First-principles data

- La1 Na2 S1 Te3 Y1 (Pm, No. 6): hybrid DFT (HSE06) (remark: doubtful: it includes the strain energy of another functional's geometry) energy of mixing from Na2LaYS4 and Na2LaYTe4 in the P2/m structure 35.78 meV/atom